Simulation summary

TaSn2Se6, neutral Se vacancy (next to 1 Sn and 2 Ta) in a sheet, 27-atom cell
functional: HSE
density of states within about 0.4 eV of the Fermi level: 0.186 states/eV per atom

Ga2TeS, 2D slab
functional: HSE
remark: doubtful
ionization energy: 5.30 eV

(101)-oriented Mg3RhAg2 surface [P4/mmm], 9.1 Å thin film
functional: GGA-PBEsol
work function: 3.81 eV

Fe2Al3Si [Fd-3m]
functional: DFT-LDA
remark: doubtful: it includes the strain energy of another functional's geometry
energy of formation: -0.43 eV/atom

AgZn2Ga [R3m], In_Zn (site 1 of 2), 25% In doping
functional: DFT-LDA
density of states within about 0.4 eV of the Fermi level: 0.303 states/eV per atom

La2AsN [P4/mmm]
functional: r²SCAN
volume: 24.7 Å³/atom

ScCu9Ga2 [R-3m], Si_Ga, substitution level 1/8
functional: GGA-PBEsol
lattice constant a: 4.826 Å
lattice constant c: 23.40 Å
mean distance from the doped site to its 16 nearest neighbours: 2.859 Å
change in volume per atom: -0.244 %

(11-20)-oriented InAlSbAs surface [P3m1], 17.3 Å thin film
functional: DFT-LDA
ionization energy: 5.01 eV